Sr2TeBr2 (R-3m), neutral antisite bromine on the tellurium sublattice, 35-atom cell, from the pure elements | vdW-DF3-opt2 (remark: doubtful: it includes the strain energy of another functional's geometry) | formation energy 0.39 eV
HgCdSeTe (R3m), neutral vacancy on the mercury sublattice, 28-atom cell, from the pure elements | r²SCAN+rVV10 (remark: doubtful: it includes the strain energy of another functional's geometry) | formation energy 2.20 eV
NaBaHgSb (F-43m), neutral Hg vacancy, 32-atom cell, from the pure elements | AM05 (remark: doubtful: it includes the strain energy of another functional's geometry) | formation energy 0.39 eV
Ru2La3 (R-3c), neutral vacancy on the lanthanum sublattice, 30-atom cell, La-rich | DFT (PBEsol) | formation energy 2.34 eV
Ru4Zn2SnGe (P4/mmm), neutral Ge-on-Zn antisite (8-fold site), 32-atom cell, from the pure elements | HSE06 hybrid DFT (remark: doubtful: it includes the strain energy of another functional's geometry) | formation energy -1.40 eV
Rh4HfLa2Ge3 (P-4m2), neutral hafnium self-interstitial, 30-atom cell, from the pure elements | r²SCAN+SOC (remark: doubtful: it includes the strain energy of another functional's geometry) | formation energy 3.26 eV
TeSO4 (Cc), neutral vacancy on the oxygen sublattice (site 1 of 4), 24-atom cell, from the pure elements | r2SCAN meta-GGA | formation energy 2.83 eV
RhMnAs (P63mc), neutral antisite rhodium on the manganese sublattice, 36-atom cell, from the pure elements | r2SCAN meta-GGA | formation energy 0.24 eV